First-principles data

DFT-r2SCAN run on ScHf2Zr3N6 (C2/m) finished: imaginary part of the interband dielectric function at 0.5 eV = 52, imaginary part of the interband dielectric function at 0.75 eV = 67, imaginary part of the interband dielectric function at 1 eV = 17, imaginary part of the interband dielectric function at 1.25 eV = 7.1, imaginary part of the interband dielectric function at 1.5 eV = 3.8, imaginary part of the interband dielectric function at 2 eV = 1.4
DFT-r2SCAN run on Ir4SnSi3 (Pm, no. 6) finished: Bader partial charge averaged over Ir sites = -1.20 e, Bader partial charge averaged over Sn sites = 0.89 e, Bader partial charge averaged over Si sites = 1.30 e
DFT-r2SCAN run on La2AuO2 (I4/mmm, no. 139) finished: width of the hyperbolic region = 1.31 eV, mean interband ε″ (800–2500 nm) = 2.4
DFT-r2SCAN run on ScMo13P9 (P-6m2, no. 187) finished: reflectivity (450 nm) = 54 %, reflectivity (550 nm) = 55 %, reflectivity (633 nm) = 55 %, reflectivity (650 nm) = 56 %
DFT-r2SCAN run on Zr5Fe4Rh (P4/mmm) finished: nearest-neighbour Zr–Fe distance = 2.74 angstrom, nearest-neighbour Zr–Rh distance = 2.84 angstrom
r2SCAN+rVV10 run on Fr2SbI5 (I4mm, no. 107) finished: Bader partial charge averaged over Fr sites = 0.84 e, Bader partial charge averaged over Sb sites = 1.01 e, Bader partial charge averaged over I sites = -0.54 e
r2SCAN shifted to the HSE06 gap run on NaRaBO3 (C2/m, no. 12) finished: photon energy at which the direct absorption coefficient reaches 1 μm⁻¹ = 5.75 eV, calculated energy difference ΔE (absorption onset minus band gap) = 0.52 eV, photon energy at which the direct absorption coefficient reaches 10 μm⁻¹ = 7.54 eV, absorption coefficient at 589 nm from direct transitions = 0.00 per μm, ideal PCE at 0.5 μm absorber thickness (direct transitions only) = 0.0 %
DFT-r2SCAN run on CaRhGa3 (I4mm, no. 107) finished: nearest-neighbour Rh–Ga distance = 2.42 angstrom, nearest-neighbour Ca–Ga distance = 3.17 angstrom
r2SCAN+U+rVV10 run on K3Na3MnBr8 (R-3m, no. 166) finished: E_above_hull = 28 meV/atom, crystallographic density Dx = 3.14 g/cm3
DFT-r2SCAN run on Y2HfPt4Ga3 (P-4m2, no. 115) finished: nearest-neighbour Pt–Ga distance = 2.47 angstrom, nearest-neighbour Hf–Pt distance = 2.67 angstrom, nearest-neighbour Y–Ga distance = 3.12 angstrom
r2SCAN+rVV10 run on Rb3BeCl5 (I4/mcm, no. 140) finished: valence-band separation Ev1 − Ev2 = 0.00 eV
DFT-r2SCAN run on Ag7Zn4Al (C2/m, no. 12) finished: single-crystal elastic constant C44 = 37.8 GPa, single-crystal elastic constant C55 = 20.5 GPa, single-crystal elastic constant C66 = 52.7 GPa, single-crystal elastic constant C15 = 26.8 GPa, single-crystal elastic constant C25 = -14.9 GPa, single-crystal elastic constant C35 = -13.0 GPa
DFT-r2SCAN run on LiAc2IrO6 (P21/c, no. 14) finished: V/N = 12.7 A^3/atom
DFT-r2SCAN run on K3GdF6 (P21/c, no. 14) finished: width of the fully spin-polarized energy window below the VBM = 0.84 eV, CBM offset between the two spin channels = 0.13 eV
r2SCAN+rVV10 run on CsCuCl3 (C2/m, no. 12) finished: hole effective mass along b = 4.8 m₀, hole effective mass at 5° from the c axis = 9.9 m₀, m* of holes at 5° from the normal to (100) = 32 m₀
r2SCAN shifted to the HSE06 gap run on Ca3SbN (P63/mmc, no. 194) finished: refractive index n (λ → ∞) = 2.87, ε_inf = 8.22, index of refraction n for 589 nm light = 3.31, birefringence in the long-wavelength limit = 0.220, Δn at 589 nm = 0.104, photon energy at which the direct absorption coefficient reaches 1 μm⁻¹ = 1.56 eV